{"formula": "M-phase (P21/c) Hf0.5Zr0.5O2 (-111) film with 5 layers of metal ions and vacuum on both sides", "case": "Hf and Zr in alternate planes, with 1 H2O taken up on each face per 44 Å² cell", "xc": "r2SCAN+rVV10", "remark": "not checked against measurements", "longitudinal surface stress along the 6.73 Å edge of the surface cell (negative if compressive) [N/m]": 2.40, "surface stress in the in-plane direction orthogonal to the 6.73 Å edge of the surface cell (positive values tensile) [N/m]": 2.80, "absolute shear surface stress along the 6.73 Å lattice vector [N/m]": 0.07}